First-principles data

Na2UI6 in R-3 was studied in r2SCAN+rVV10, where its CBM effective mass equals 25.00 m0.
NbBa5N5 in Pbcm, #57 was studied in DFT-r2SCAN, where its CBM effective mass equals 0.53 m0.
NaLaZr2O6 in Imm2 was studied in DFT-r2SCAN, where its CBM effective mass equals 1.10 m0.
Cs2AgNpO6 in I4/mmm was studied in DFT-r2SCAN (remark: Its Ag is formally divalent, but has no moment here. Opposed spins weren't tried, and may lie lower and have a far wider gap, so this state and its values may be false), where its CBM effective mass equals 1.40 m0.
Cs2PoI6 in Fm-3m, #225 was studied in r2SCAN+rVV10, where its CBM effective mass equals 0.30 m0.
SnU2Rb2Te6 in C2/m, #12 was studied in r2SCAN+rVV10, where its CBM effective mass equals 3.10 m0.
Sr7SnB6O18 in R-3, #148 was studied in DFT-r2SCAN, where its CBM effective mass equals 0.67 m0.
Cr3RbO5 in C2/m, #12 was studied in r2SCAN+U, where its CBM effective mass equals 5.70 m0.